{"formula": "TaNaCl6", "sg": "P2_1/c", "xc": "r²SCAN+rVV10", "shear modulus [GPa]": 7.5, "modulus of elasticity [GPa]": 19.0, "Poisson's ratio (μ)": 0.28, "density [g/cc]": 3.44, "bulk modulus of elasticity [GPa]": 14.2, "universal anisotropic index": 0.40}
{"formula": "BiCa2Ba2SbN", "sg": "I4mm", "xc": "r²SCAN+rVV10", "shear modulus [GPa]": 22.0, "modulus of elasticity [GPa]": 56.0, "Poisson's ratio (μ)": 0.27, "density [g/cc]": 5.33, "bulk modulus of elasticity [GPa]": 41.0, "universal anisotropic index": 0.96}